r²SCAN+rVV10//rev-vdW-DF2 predicts that the reaction MoCp(CO)2(NO)(g) + 11/16 CH3CH2OH(g) → Mo(s) + 7/8 CpH(g) + 1/8 CH2CHCCH(g) + 11/16 CH3CHO(g) + 3/2 CO2(g) + 5/8 HCN(g) + 3/16 N2(g) (remark: this method missed its lab check, putting depositions too far uphill) has an electronic energy change of the reaction, ΔE of 0.24 eV, a ΔG at 200 °C with each gas at 1 bar of -1.46 eV, a ΔG at 300 °C with each gas at 1 bar of -1.78 eV and a ΔG at 400 °C with each gas at 1 bar of -2.10 eV.